We ran DFT-r2SCAN on a (111)-oriented surface of Na2MgCl4 [Pbam, #55] and found that its IP is 7.2 eV.
We ran DFT-r2SCAN on the (001) surface of Cu2MgGeTe4 [I-42m] and found that its IP is 4.9 eV.